First-principles data

1. Sc17Ti18N36 (space group I-4m2), wavelength: 633, thickness: 10: PBEsol reflectivity difference ΔR between polarisations at λ = 633 nm 3 points, spectrally averaged (400–700 nm) volume-normalised absorption of a small nanosphere in water 12.7 μm² per μm³, spectrally averaged (700–1350 nm) volume-normalised absorption of a small nanosphere in water 19.6 μm² per μm³, average interband ε2 from 800 to 2500 nm 8.2
2. Sr4TiTa3O12 (space group Cmmm): r2SCAN reflectivity difference ΔR between polarisations at λ = 633 nm 5 points, average interband ε2 from 800 to 2500 nm 0.5, spectrally averaged (700–1350 nm) volume-normalised absorption of a small nanosphere in water 51.9 μm² per μm³, spectrally averaged (400–700 nm) volume-normalised absorption of a small nanosphere in water 7.4 μm² per μm³
3. SrNd2B15H2 (space group P4/mmm): r2SCAN reflectivity difference ΔR between polarisations at λ = 633 nm 3 points, average interband ε2 from 800 to 2500 nm 12.8, spectrally averaged (700–1350 nm) volume-normalised absorption of a small nanosphere in water 28.3 μm² per μm³, spectrally averaged (400–700 nm) volume-normalised absorption of a small nanosphere in water 7.0 μm² per μm³
4. Sc2Hf5N8 (space group I4/mmm): r2SCAN reflectivity difference ΔR between polarisations at λ = 633 nm 2 points, average interband ε2 from 800 to 2500 nm 1.1, spectrally averaged (700–1350 nm) volume-normalised absorption of a small nanosphere in water 30.1 μm² per μm³, spectrally averaged (400–700 nm) volume-normalised absorption of a small nanosphere in water 7.2 μm² per μm³
5. Sr2BiF2 (space group I4/mmm): r2SCAN+rVV10 reflectivity difference ΔR between polarisations at λ = 633 nm 74 points, average interband ε2 from 800 to 2500 nm 0.1, spectrally averaged (700–1350 nm) volume-normalised absorption of a small nanosphere in water 2.9 μm² per μm³, spectrally averaged (400–700 nm) volume-normalised absorption of a small nanosphere in water 38.1 μm² per μm³
6. Sr4La5C18 (space group P4/mmm): r2SCAN reflectivity difference ΔR between polarisations at λ = 633 nm 20 points, average interband ε2 from 800 to 2500 nm 2.9, spectrally averaged (700–1350 nm) volume-normalised absorption of a small nanosphere in water 44.5 μm² per μm³, spectrally averaged (400–700 nm) volume-normalised absorption of a small nanosphere in water 14.5 μm² per μm³
7. Rb2Nb3W3O14F4 (space group Pmm2): r2SCAN reflectivity difference ΔR between polarisations at λ = 633 nm 22 points
8. Y16Cu2P8S7 (space group P-3m1): r2SCAN reflectivity difference ΔR between polarisations at λ = 633 nm 1 points, average interband ε2 from 800 to 2500 nm 7.1, spectrally averaged (700–1350 nm) volume-normalised absorption of a small nanosphere in water 25.2 μm² per μm³, spectrally averaged (400–700 nm) volume-normalised absorption of a small nanosphere in water 13.3 μm² per μm³